DFT results

When a F atom occupying an O lattice site (next to 3 Lu) in ScLuLa<sub>2</sub>O<sub>6</sub> in P-6m2, hexagonal (1 in 24) is calculated with HSE06 hybrid DFT, the a-axis lattice constant is 3.806 Å, the c lattice constant is 12.50 Å, the avg. dopant–NN distance (3 neighbors) is 2.401 Å and the ΔV/V (per-atom volumes) is 0.690 %.
We ran DFT-LDA on the neutral Ag vacancy in Zn<sub>2</sub>AgMg<sub>5</sub> in Fmmm, orthorhombic (32-atom cell) and found that its electronic DOS in a window of about ±0.4 eV centered on the Fermi energy is 0.330 states/eV per atom.
When CoFe<sub>4</sub>Ge<sub>2</sub> in R-3m, rhombohedral is calculated with DFT (PBEsol), the electronic DOS in a window of about ±0.4 eV centered on the Fermi energy is 0.626 states/eV per atom, the spin polarization P close to the Fermi level is 6.01 % and the maximum local spin moment is 2.330 Bohr magnetons.
When TmH<sub>3</sub> in P6<sub>3</sub>/mmc, hexagonal is calculated with SevenNet-l3i5 (machine-learned potential), the heat of formation is -0.6 eV per atom.